First-principles data

When tetragonal FeCo2PtNi4 [P-4m2] is calculated with DFT-PBEsol, the lattice parameter a is 3.566 Å, the lattice parameter c is 7.048 Å, the ρ is 11.18 g/cm³ and the ⟨dNN⟩ is 2.475 Å.
We ran r2SCAN+rVV10 on L10 FePd [P4/mmm] (non-spin-polarized) and found that its calculated Eg is 0.00 eV.